First-principles data

* SrTiO3 (perovskite, 4 f.u. cell, 1 Hf in place of Ti), P1 phase in a (110) film epitaxially constrained to the SrRuO3 lattice, referred to pseudocubic axes a ≤ b: LDA (remark: not checked against measurements; for one orientation of the dopants; omits the quantum motion that keeps real SrTiO3 non-polar; includes local shifts around the defects) polar displacement parallel to a averaged over titanium sites 0.034 Å, b component of the average Ti polar displacement 0.029 Å, avg. Ti polar shift ∥ c 0.033 Å
* TiO2 in the rutile structure with Sn occupying 2 of the Ti sites in 8 formula units, disorder modeled by one unstressed quasirandom cell, P1 space group, ideal rutile frame with b ≥ a: GGA-PBEsol (remark: not checked against measurements; functionals disagree on how polar it is; undoped rutile TiO2 comes out much too soft; includes local shifts around the defects) polar displacement parallel to a averaged over titanium sites 0.010 Å, b component of the average Ti polar displacement 0.067 Å, avg. Ti polar shift ∥ c 0.010 Å
* rutile-type TiO2 with 2 substitutional Al on the Ti sublattice and 1 vacancy on the O sublattice per 8-formula-unit cell, lowest-energy configuration found, (001) film under 0% biaxial strain, space group Cm, ideal rutile axes with a ≤ b: r²SCAN+rVV10 (remark: not checked against measurements; undoped rutile TiO2 comes out much too soft; includes local shifts around the defects) polar displacement parallel to a averaged over titanium sites 0.038 Å, b component of the average Ti polar displacement 0.038 Å, avg. Ti polar shift ∥ c 0.042 Å, ionic polarisation using formal charges 12.4 μC/cm²
* Al-doped rutile TiO2 with 1 Al replacing Ti and 1 interstitial H per 8 formula units, most stable configuration found, (110)-oriented film coherently strained on SnO2, P1 symmetry, ideal rutile axes with a ≤ b: r²SCAN+rVV10 (remark: not checked against measurements; undoped rutile TiO2 comes out much too soft; includes local shifts around the defects) polar displacement parallel to a averaged over titanium sites 0.058 Å, b component of the average Ti polar displacement 0.047 Å, avg. Ti polar shift ∥ c 0.083 Å